Calculated properties

Calculations on CaFCl (space group P63/mmc, hexagonal) (+2% (11-20) biaxial strain) with HSE06@PBE yield a computed band gap of 7.1 eV.
Calculations on Zr2NbO6 (space group P-3m1, trigonal) with MACE-MPA-0 (machine-learned potential) yield a V/N of 11 Å^3/atom.
With LDA (VWN), we obtain for tantalum ditelluride (space group Pa-3, cubic) (remark: doubtful: it includes the strain energy of another functional's geometry) an energy difference ΔE with respect to the C2/m phase of 441.7 meV atom⁻¹.
Calculations on hexagonal gallium phosphide (biaxially strained by +1.5% in the (0001) plane, cell otherwise fixed) with GGA-PBEsol yield a lowest zone-center optical phonon frequency (negative if imaginary) of 75.92 1/cm.
With DFT-LDA, we obtain for Al6NbTi (space group C2/m, monoclinic) (biaxially strained by +2% in the (100) plane, cell otherwise fixed) an average nearest-neighbor distance of 2.728 angstrom, a distance from titanium to the closest atom in its first coordination shell of 2.720 angstrom and a longest Ti bond length in the first coordination shell of 2.889 angstrom.
With MACE-MPA-0 (machine-learned potential), we obtain for Zn3CuO4 (space group P3m1, trigonal) a ΔE_f of -1.3 eV atom⁻¹.
With rSCAN, we obtain for SnHfS4 (space group P-4m2, tetragonal) (remark: doubtful: it includes the strain energy of another functional's geometry) a ΔE_f of -0.9 eV atom⁻¹.
With GGA-PBE, we obtain for K2WAgI6 (space group Fm-3m) an electronic density of states near the Fermi level (within about 0.2 eV) of 1.079 states/eV per atom.
Calculations on Ga4SbP4As (space group R3m, rhombohedral) with PET-MAD-S 1.6 (machine-learned potential) yield a ΔE_f of -0.3 eV atom⁻¹.
With r²SCAN, we obtain for NbMnCoIn (space group F-43m) (on the lattice of NbMnCoAl) a total density of states (TDOS) at E_F of 0.048 states/eV per atom.
With GGA-PBE, we obtain for LiBSe2 (space group P3m1, trigonal) (+3% (0001) biaxial strain) (remark: without LO-TO splitting) a highest-frequency Γ mode without LO–TO splitting of 742 1/cm.
Calculations on PbLa2S4 (space group I-42d, tetragonal) (-0.8% (110) biaxial strain) with GGA-PBEsol yield a computed minimum vertical band gap of 2.214 eV.
With PBEsol+D3, we obtain for SnGe2SiO8 (space group C2/m, monoclinic) (-1% (001) biaxial strain) a directionally averaged hole effective mass (harmonic mean) of 1.384 mₑ.
Calculations on tantalum carbide (space group R3m, rhombohedral) with GGA-PBE yield a ρ_calc of 11.38 g/cc, an average nearest-neighbor distance of 2.085 angstrom, an a of 3.421 angstrom, a lattice parameter c of 41.67 angstrom and a ⟨d⟩ from the Ta site to its 4 NNs of 2.091 angstrom. Measurements on TaC (Fm-3m) find a density of 14.4 g/cm³ (X-ray).
With r²SCAN+rVV10, we obtain for AlBN2 (space group P-6m2, hexagonal) a V/N of 11 Å^3/atom.
With GGA-PBE, we obtain for Zr2Ta3N5 (space group R-3m) a ΔE_f of -1.2 eV atom⁻¹.
Calculations on GaY5N6 (space group P-6m2, hexagonal) with r²SCAN yield a K_0 of 136 GPa.
With SevenNet-0 (machine-learned potential), we obtain for ZnAg2Li4Ge (space group R3m, rhombohedral) a lowest zone-center optical phonon frequency (negative if imaginary) of 51.64 1/cm.
With optB88-vdW, we obtain for AgNiAu2 (space group F-43m, cubic) a ΔE_f of 0.2 eV atom⁻¹.
With GGA-PBEsol, we obtain for PbSi3C4 (space group P3m1, trigonal) a V/N of 12 Å^3/atom.
Calculations on AlGaAu (space group R-3m, rhombohedral) with GGA-PBEsol yield an electronic density of states near the Fermi level (within about 0.2 eV) of 0.283 states/eV per atom.
Calculations on rock-salt neodymium monoselenide (space group Fm-3m, cubic) with GGA-PBE yield a ρ_calc of 6.740 g/cc, an average nearest-neighbor distance of 3.018 angstrom, an a of 6.037 angstrom and a ⟨d⟩ from the Se site to its 6 NNs of 3.018 angstrom. In the lab, NdSe (Fm-3m) shows a = 5.907 Å (NaCl type).
Calculations on L11 PtCu (space group R-3m, rhombohedral) with rSCAN (remark: doubtful: it includes the strain energy of another functional's geometry) yield a ΔE_f of -0.2 eV atom⁻¹.
With LAK, we obtain for In9Co2K (space group P6/mmm, hexagonal) (remark: doubtful: it includes the strain energy of another functional's geometry) a ΔE_f of 0.0 eV atom⁻¹.